DFT results

Formula & Space group & System & Functional & Result \\
\hline
SiGe & Imm2 & $\mathrm{v_{Si}}^{0}$ (site 4 of 5), 50-atom supercell, Ge-rich conditions & PET-OMat-S (machine-learned potential) & formation energy E$_f$ 3.1 eV \\
Zn$_2$SSe & P3m1 & $\mathrm{v_{S}}^{0}$ (site 1 of 3), simulation box of 48 atoms & HSEsol & theoretical width of the largest electronic gap close to E$_F$ 2.025 eV; theoretical energy gap between occupied and unoccupied states 2.025 eV \\
MgCdZnO3 & P3m1 & (11-20) surface, 5.0 Å film & HSE06@PBE & theoretical band gap 2.9 eV \\
alpha-Bi$_2$O$_3$ & P2$_1$/c & (010)-oriented surface, 12.1 Å thick film & PBEsol & mean nearest-neighbour distance 2.143 Å; separation of the film's two opposite outermost atomic planes 11.33 Å; minimum interatomic distance 2.104 Å \\